Simulation summary

Formula  Space group  Functional  Result
HgCoPu2O8  Cmmm  r2SCAN+U  m*_DOS (electrons) 7.1 m_0; conduction-band effective DOS at 300 K 4.7e+20 cm^-3; energy difference from the first conduction band to the next with the same spin 0.06 eV; m_h* 5.8 m_0; hole DOS mass m_dh 7.2 m_0; N_v at 300 K 4.8e+20 cm^-3
monoclinic Na3PaGe2Te6  #12  r2SCAN+rVV10  m*_DOS (electrons) 22 m_0; conduction-band effective DOS at 300 K 2.6e+21 cm^-3; energy separation to the next conduction band 0.04 eV; m_h* 0.66 m_0; hole DOS mass m_dh 2.2 m_0; N_v at 300 K 8.4e+19 cm^-3
tetragonal ZnMnRuO6  #102  r2SCAN+U  m*_DOS (electrons) 7.1 m_0; conduction-band effective DOS at 300 K 4.7e+20 cm^-3; energy difference from the first conduction band to the next with the same spin 0.00 eV; m_h* 3.9 m_0; hole DOS mass m_dh 7.2 m_0; N_v at 300 K 4.9e+20 cm^-3
C6H13NO4  P2/c  r2SCAN+rVV10  m*_DOS (electrons) 2.8 m_0; conduction-band effective DOS at 300 K 1.2e+20 cm^-3; energy separation to the next conduction band 0.00 eV; m_h* 4.0 m_0; hole DOS mass m_dh 6.3 m_0; N_v at 300 K 3.9e+20 cm^-3
triclinic CaAuF6  #2  r²SCAN  m*_DOS (electrons) 20 m_0; conduction-band effective DOS at 300 K 2.2e+21 cm^-3; energy difference from the first conduction band to the next with the same spin 0.39 eV; m_h* 2.7 m_0; hole DOS mass m_dh 17 m_0; N_v at 300 K 1.7e+21 cm^-3
rhombohedral CsAcS2  #166  r2SCAN+rVV10  m*_DOS (electrons) 1.3 m_0; conduction-band effective DOS at 300 K 3.6e+19 cm^-3; energy separation to the next conduction band 2.24 eV; m_h* 1.9 m_0; hole DOS mass m_dh 6.7 m_0; N_v at 300 K 4.3e+20 cm^-3
Ba2YCo2F11  P32  r2SCAN+U  m*_DOS (electrons) 27 m_0; conduction-band effective DOS at 300 K 3.6e+21 cm^-3; energy difference from the first conduction band to the next with the same spin 0.00 eV; energy of the opposite-spin conduction band minimum above the CBM 0.16 eV; hole DOS mass m_dh 24 m_0; N_v at 300 K 3e+21 cm^-3
monoclinic Y2ScCrS6  #14  r²SCAN  m*_DOS (electrons) 3.8 m_0; conduction-band effective DOS at 300 K 1.8e+20 cm^-3; energy difference from the first conduction band to the next with the same spin 0.00 eV; m_h* 0.76 m_0; hole DOS mass m_dh 1.1 m_0; N_v at 300 K 3e+19 cm^-3
tetragonal BaSr2F6  #139  r²SCAN  m*_DOS (electrons) 0.60 m_0; conduction-band effective DOS at 300 K 1.2e+19 cm^-3; energy separation to the next conduction band 0.83 eV; m_h* 5.5 m_0; hole DOS mass m_dh 14 m_0; N_v at 300 K 1.3e+21 cm^-3
BaTb2NiO5  Immm  r2SCAN+U  m*_DOS (electrons) 0.79 m_0; conduction-band effective DOS at 300 K 1.8e+19 cm^-3; energy difference from the first conduction band to the next with the same spin 0.72 eV; m_h* 1.6 m_0; hole DOS mass m_dh 2.6 m_0; N_v at 300 K 1e+20 cm^-3
parsonsite (Pb2UO2(PO4)2)  -  r²SCAN  m*_DOS (electrons) 30 m_0; conduction-band effective DOS at 300 K 4.2e+21 cm^-3; energy separation to the next conduction band 0.07 eV; m_h* 3.1 m_0; hole DOS mass m_dh 5.1 m_0; N_v at 300 K 2.9e+20 cm^-3
tetragonal SrCe2S4  #122  r²SCAN  m*_DOS (electrons) 31 m_0; conduction-band effective DOS at 300 K 4.2e+21 cm^-3; energy difference from the first conduction band to the next with the same spin 0.00 eV; hole DOS mass m_dh 29 m_0; N_v at 300 K 4e+21 cm^-3; energy offset ΔE to the next same-spin valence band 0.00 eV
orthorhombic RbCeNiS3  #63  r2SCAN+rVV10  m*_DOS (electrons) 7.8 m_0; conduction-band effective DOS at 300 K 5.5e+20 cm^-3; energy difference from the first conduction band to the next with the same spin 0.00 eV; m_h* 8.0 m_0; hole DOS mass m_dh 10 m_0; N_v at 300 K 8.4e+20 cm^-3
triclinic C26H26S2  #2  r2SCAN+rVV10  m*_DOS (electrons) 6.4 m_0; conduction-band effective DOS at 300 K 4.1e+20 cm^-3; energy separation to the next conduction band 0.83 eV; m_h* 2.7 m_0; hole DOS mass m_dh 3.6 m_0; N_v at 300 K 1.7e+20 cm^-3
C18H15Cl2N3O2  P-1  r2SCAN+rVV10  m*_DOS (electrons) 7.7 m_0; conduction-band effective DOS at 300 K 5.4e+20 cm^-3; energy separation to the next conduction band 0.00 eV; m_h* 18 m_0; hole DOS mass m_dh 11 m_0; N_v at 300 K 9.1e+20 cm^-3
triclinic C10H22MnN4O16P4  #2  r2SCAN+U+rVV10  m*_DOS (electrons) 14 m_0; conduction-band effective DOS at 300 K 1.3e+21 cm^-3; energy difference from the first conduction band to the next with the same spin 0.14 eV; energy of the opposite-spin conduction band minimum above the CBM 0.00 eV; m_h* 49 m_0; hole DOS mass m_dh 9.7 m_0
LaRhF6  Fm-3m  r²SCAN  m*_DOS (electrons) 7.7 m_0; conduction-band effective DOS at 300 K 5.3e+20 cm^-3; energy separation to the next conduction band 0.00 eV; m_h* 8.6 m_0; hole DOS mass m_dh 29 m_0; N_v at 300 K 3.9e+21 cm^-3
Fe14O15  P-1  r2SCAN+U  m*_DOS (electrons) 28 m_0; conduction-band effective DOS at 300 K 3.6e+21 cm^-3; energy difference from the first conduction band to the next with the same spin 0.00 eV; hole DOS mass m_dh 31 m_0; N_v at 300 K 4.4e+21 cm^-3; energy offset ΔE to the next same-spin valence band 0.00 eV
rhombohedral Cs2KNp3S8  #160  r2SCAN+rVV10  m*_DOS (electrons) 5.2 m_0; conduction-band effective DOS at 300 K 3e+20 cm^-3; energy difference from the first conduction band to the next with the same spin 0.04 eV; energy of the opposite-spin conduction band minimum above the CBM 1.01 eV; m_h* 4.2 m_0; hole DOS mass m_dh 2.1 m_0
orthorhombic ordered Mg0.5Zn0.5Se  #31  r2SCAN+rVV10  m*_DOS (electrons) 0.18 m_0; conduction-band effective DOS at 300 K 1.9e+18 cm^-3; energy separation to the next conduction band 0.63 eV; m_h* 1.2 m_0; hole DOS mass m_dh 1.5 m_0; N_v at 300 K 4.8e+19 cm^-3
trigonal Cs3ScV2O8  #164  r²SCAN  m*_DOS (electrons) 2.4 m_0; conduction-band effective DOS at 300 K 9.3e+19 cm^-3; energy separation to the next conduction band 0.00 eV; m_h* 4.6 m_0; hole DOS mass m_dh 14 m_0; N_v at 300 K 1.3e+21 cm^-3
monoclinic LiSr2Nb3O10  #5  r²SCAN  m*_DOS (electrons) 1.0 m_0; conduction-band effective DOS at 300 K 2.5e+19 cm^-3; energy separation to the next conduction band 0.43 eV; m_h* 3.7 m_0; hole DOS mass m_dh 6.0 m_0; N_v at 300 K 3.7e+20 cm^-3
orthorhombic Na2CeCl5  #63  r2SCAN+U  m*_DOS (electrons) 19 m_0; conduction-band effective DOS at 300 K 2e+21 cm^-3; energy difference from the first conduction band to the next with the same spin 0.00 eV; energy of the opposite-spin conduction band minimum above the CBM 0.84 eV; hole DOS mass m_dh 27 m_0; N_v at 300 K 3.5e+21 cm^-3
orthorhombic Ca2Al2O5 (C2A)  #46  r²SCAN  m*_DOS (electrons) 0.49 m_0; conduction-band effective DOS at 300 K 8.7e+18 cm^-3; energy separation to the next conduction band 1.66 eV; m_h* 1.4 m_0; hole DOS mass m_dh 3.1 m_0; N_v at 300 K 1.4e+20 cm^-3